Computed values

At the HSE06 level, S on N's site next to S on N's site in wurtzite AlN (space group P63mc) (charge -1, spin 1/2, about Cs symmetry, nucleus: S with 4 Al at 2.21 to 2.25 Å, part of the defect, 2.25 Å from the atom with the most spin) (remark: the isotropic part lacks core polarization) shows a ³³S principal hyperfine coupling constant of smallest magnitude of 0.30 MHz, a ³³S A-tensor eigenvalue with the middle absolute value of 0.32 MHz and a ³³S principal hyperfine coupling constant of largest magnitude of 0.40 MHz.